Calculated properties

In$_{7}$GaP$_{5}$As$_{3}$ (P3m1), neutral phosphorus-site vacancy (site 2 of 5), vs. pure elements, 48 atoms/cell by r²SCAN → E$_{f}$ 2.94 eV
NaAcFeH$_{6}$ (P3m1), neutral hydrogen-site vacancy (site 2 of 2), vs. pure elements, 27 atoms/cell by HSE (remark: doubtful: it includes the strain energy of another functional's geometry) → E$_{f}$ 1.46 eV